[r2SCAN] N4Nb3Ta (space group Imm2, #44), neutral nitrogen vacancy defect (next to 5 Nb and 1 Ta), 32-atom host supercell, chemical potentials taken from the elemental phases: formation energy = 3.30 eV